Simulation summary

[SCAN+rVV10] Sr3SiCl2 [C2/m], Se at the Cl position (Se_{Cl}), 1 in 10 (remark: doubtful: it includes the strain energy of another functional's geometry): energy of substitution = 0.00 eV
[GGA-PBEsol] scandium cobalt arsenide (Sc5Co2As) [Fmmm], Ge at the As position (Ge_{As}), 1 in 4: energy of substitution = 0.85 eV
[PET-OMat-S (machine-learned potential)] Ba-Au-Zn-In compound BaAuZnIn [R3m], Ge at the In position (Ge_{In}), 1 in 8: energy of substitution = 0.11 eV
[GGA-PBEsol] Ni2ZrGe2 [P4/nmm], Ga substituting for Ge (5-fold site), 1 in 16: energy of substitution = 0.58 eV